Crystal & Space group & Case & Theory & Remark & Highest Γ-point phonon frequency [1/cm] \\
\hline
Sr4Ta2O9 & P63/m & - & GGA-PBEsol & without LO-TO splitting & 800 \\
NiSrSeO$_{6}$ & P312 & pressurized to 2 GPa & SG4 & without LO-TO splitting & 708 \\